HSE gives the hafnium self-interstitial (Hf$_\text{i}$) in monoclinic hafnium oxide in P2$_1$/c (total spin moment of 0 μB in the +4 charge state and 1 μB in the +3 charge state) (remark: an unsure charge correction; such energies were too low in their lab check) a photon energy of vertical emission on electron capture at charge +4, if radiative of 1.62 eV and a vertical defect-to-conduction-band transition energy, initial charge +3 of 3.30 eV.

HISS predicts that silver at a substitutional site (AgSi) in silicon (Si) (total spin moment of 2 μB in the +1 charge state and 1 μB in the 0 charge state) (remark: the spin is unsure; such values missed their lab check) has a photon energy of vertical emission on electron capture at charge +1, if radiative of 0.93 eV, a vertical defect-to-conduction-band transition energy, initial charge 0 of 1.15 eV, a vertical transition energy for radiative hole capture, initial charge state 0 of 0.27 eV and a vertical photoionisation energy for hole release from charge state +1 of 0.49 eV.